First-principles data

With GGA-PBEsol, we obtain for NiMoSi$_2$ in P4/nmm, tetragonal an elastic stiffness constant C$_{33}$ of 321.0 GPa, an elastic stiffness constant C$_{44}$ of 137.1 GPa, a VRH Poisson's ratio of 0.265, a v$_L$ (polycrystal) of 7.317 km s⁻¹, a S-wave velocity of the polycrystalline material of 4.140 km s⁻¹ and a Debye temperature (elastic) of 585.9 K. With WC, we obtain for HfSr$_2$Se$_4$ in I4/mmm, tetragonal (remark: doubtful: it includes the strain energy of another functional's geometry) a formation energy per atom of -1.62 eV per atom.